DFT results

| compound | space group | functional | ΔH$_f$ [eV per atom] |
|---|---|---|---|
| ordered BaAu$_2$In$_{1.5}$Ga$_{0.5}$ | P$\bar{4}$m2 | r²SCAN | -0.62 |
| Ba4AlBi8 | Pmm2 | r2SCAN+rVV10 | -0.69 |
| BaYPdS$_3$ | Cmcm | r²SCAN | -1.85 |
| Rh3Zn | I4/mmm | r²SCAN | -0.20 |
| Ag$_2$SnBi | Pbcm | r2SCAN+rVV10 | 0.10 |
| V5W5Si6 | Cm | r²SCAN | -0.41 |
| WPd6Ag | P4/mmm | r²SCAN | -0.09 |
| C13H12N4O2 | P21/m | r2SCAN+rVV10 | -0.07 |